Simulation summary

Compound, Space group, Case, Method, Remark, Result
BaTiOF4 (010), Pbcm, "3 F termination above Ba, from the bulk band edges", DFT (r2SCAN), -, E_vac − E_CBM 2.89 eV
Zr2Se3S3, Pm, -, r²SCAN+rVV10, -, strain ε of the layer when freed from the bulk 0.0 %; interlayer spacing in the crystal 9.25 Å; closest interlayer contact distance 3.66 Å
TlTbSe2 (0001), R-3m, half a layer of Tl termination above Se, r²SCAN+rVV10, 4f levels left out, tensile surface stress τ averaged over in-plane directions 0.2 N/m
wurtzite AlN, P63mc, V_N-H_i complex, DFT (r2SCAN), the atom fills the vacancy, binding energy for (V_N–H_i)•• formed from V_N• + H_i• (positive means attraction) 1.50 eV
GdTi0.75Al0.25O3, Pnma, random solid solution, r²SCAN+U, -, mean nearest-neighbor Ti–O bond distance 2.04 Å; mean nearest-neighbor Al–O bond distance 1.94 Å
ZnGaAsS (11-20), R3m, "ZnGaAsS termination above ZnGaAsS, from the bulk band edges", hybrid DFT (HSE06), -, valence band maximum below the vacuum level 5.53 eV
ZrRhGe (001), Pnma, Rh termination above Ge, DFT (r2SCAN), -, electron work function 4.38 eV
fluorite CaF2, -, O_F-O_F complex, hybrid DFT (HSE06), -, (2+/1+) CTL above the VBM 2.31 eV; (2+/1+) CTL below the CBM 7.14 eV; (1+/0) CTL above the VBM 4.32 eV; (1+/0) CTL below the CBM 5.13 eV; (0/2−) CTL above the VBM 5.33 eV; (0/2−) CTL below the CBM 4.12 eV
Ni, P63/mmc, "(10-10) surface, ending in Ni over 2 Ni", DFT (r2SCAN), -, tensile surface stress τ averaged over in-plane directions 1.7 N/m
Pr2Ni2Cd (100), P4/mbm, Pr termination above Ni, DFT (r2SCAN), -, electron work function 2.72 eV
HfSiO4, I41/amd, P on Si's site next to Si on Hf's site, hybrid DFT (HSE06), the host may rearrange around Si_Hf(+2), binding energy for Fermi level at the valence band maximum (positive means attraction) -0.36 eV
antifluorite Na2Te (111), -, Na termination above Te, r²SCAN+rVV10, -, tensile surface stress τ averaged over in-plane directions 0.3 N/m
Ta5VC6, C2/m, -, DFT (r2SCAN), -, average volume per atom 10.9 Å³ per atom
RhGeTe3, R-3, As_Te defect, r²SCAN+rVV10 with HSE06 band edges, -, unpaired-spin count for q = 0 1; unpaired-spin count for q = -1 0.00
Ga2TeSe4, I4/m, "(100) surface, ending in 2 Se over Ga2Te", r²SCAN+rVV10, -, surface formation energy 0.37 J/m^2
Bi3(TeO6)(BO3), P63, O_i defect, hybrid DFT (HSE06), -, (2+/0) CTL above the VBM 0.66 eV; (2+/0) CTL below the CBM 3.37 eV; (0/2−) CTL above the VBM 1.89 eV; (0/2−) CTL below the CBM 2.14 eV
zinc-blende BP, F-43m, "C_P defect, at the defect's most favorable μ limit", r²SCAN with HSE06 band edges, -, defect formation energy with EF halfway between the VBM and CBM 1.49 eV
Mg2CdS3, Fdd2, S_i defect, hybrid DFT (HSE06), further charges may be stable, (2+/0) CTL above the VBM 0.62 eV; (2+/0) CTL below the CBM 2.96 eV; (0/2−) CTL above the VBM 3.38 eV; (0/2−) CTL below the CBM 0.19 eV
Zr2Ag (001), I4/mmm, half a layer of Ag termination above Zr, DFT (r2SCAN), -, surface formation energy 1.37 J/m^2
NaRhZrO4, Imma, "V_O defect, 8h position, fractional coordinates 0, 0.05, 0.25", r²SCAN with HSE06 band edges, further charges may be stable, (0/1−) CTL above the VBM 1.82 eV; (0/1−) CTL below the CBM 1.26 eV; (1−/2−) CTL above the VBM 2.43 eV; (1−/2−) CTL below the CBM 0.65 eV
SrCa2O3 (10-11), P-3m1, half a layer of Sr termination above O, DFT (r2SCAN), -, position of filled surface states above the valence band edge 0.12 eV; depth of empty surface states below the conduction band minimum 1.10 eV; tensile surface stress τ averaged over in-plane directions 1.2 N/m
LuBi(BO3)2, R-3, "N_O defect, at the defect's most favorable μ limit", r²SCAN with HSE06 band edges, further charges may be stable, defect formation energy at the valence band maximum (q = +1) 2.77 eV; defect formation energy at the valence band maximum (q = 0) 3.59 eV; defect formation energy at the valence band maximum (q = -1) 5.24 eV
AgBiZrS4, Imma, "(010) surface, ending in half a plane of Bi over S", DFT (r2SCAN), -, surface formation energy 0.36 J/m^2
α-LiAlSi2O6, -, "Al_Si defect, at the defect's most favorable μ limit", r²SCAN with HSE06 band edges, -, defect formation energy with EF halfway between the VBM and CBM 0.05 eV
α-quartz SiO2, P3221, C_O-Hf_Si complex, hybrid DFT (HSE06), C_O–Hf_Si(+4) can rearrange into a lower defect; C_O–Hf_Si(+4) has rearranged away from the named sites; C_O–Hf_Si(+4) may not be converged; the host may rearrange around C_O–Hf_Si(+4); shallow levels aren't counted, highest charge state in which the defect is stable 4 e
calcite-type ScBO3, R-3c, V_O defect, r²SCAN with HSE06 band edges, -, (1−/2−) CTL above the VBM 5.93 eV; (1−/2−) CTL below the CBM 0.36 eV
Ba2TaO4 (101), I4/mmm, half a layer of O termination above Ba, DFT (r2SCAN), -, tensile surface stress τ averaged over in-plane directions 1.6 N/m
Zn3Mn3O8 (11-1), C2/m, Zn termination above 2 O, DFT (r2SCAN), -, electron work function 4.19 eV
Ba3Y2O6, I4/mmm, "Zr on Y's site, in the growth that favours it most", r²SCAN with HSE06 band edges, -, defect formation energy at the valence band maximum (q = +1) -3.31 eV; defect formation energy at the valence band maximum (q = 0) 0.17 eV; defect formation energy at the valence band maximum (q = -1) 4.72 eV
C5H8NO4Tl, P21, -, hybrid DFT (HSE06), -, calculated Eg (1L) 4.45 eV
Sr2InTaO6, I4/m, Sr vacancy, r²SCAN with HSE06 band edges, "The perfect crystal gains by a distortion that a defect or a carrier set off in another calculation, so it is probably unstable at 0 K, and these numbers are for the undistorted form", "zero-phonon line energy E_ZPL for capture of an electron by the defect with charge -1 4.63 eV; reorganization energy for electron capture by the q = -1 defect 1.26 eV; average phonon energy for electron capture in charge state -1 51 meV; HR factor S, lower limit (e⁻ capture, charge state -1) 24.6; classical barrier height Eb for radiationless electron capture at defect charge -1 2.27 eV; photoluminescence peak energy for radiative recombination of a conduction-band electron with the defect in charge state -1 3.38 eV"
Mo2SeS3, P3m1, self-trapped electron, r²SCAN+rVV10, no self-trapped carrier was found, polaron binding energy 0.00 eV